Calculated properties

r2SCAN meta-GGA gives amorphous 41.8Al2O3–38.3SiO2–19.9TiO2 (mol%) (remark: a learned potential made the glass) a static dielectric constant of 8.060.
r2SCAN meta-GGA gives amorphous Zn53Sn26Ga21 oxide (remark: a learned potential made the glass) a static dielectric constant of 13.571.